[r²SCAN ΔSCF] monoclinic ZrO2 (P21/c), Nb on Zr's site next to Y on Zr's site, charge 0, atom: Nb with 7 O at 1.89 to 2.27 Å, part of the defect (remark: such values missed their lab check, which had only other elements): core-level Nb 3d binding-energy shift (relative to Nb on Zr's site at charge +1) = -0.26 eV, initial-state part of the Nb 3d shift (relative to Nb on Zr's site at charge +1) = -0.29 eV, final-state (screening) part of the Nb 3d shift (relative to Nb on Zr's site at charge +1) = 0.03 eV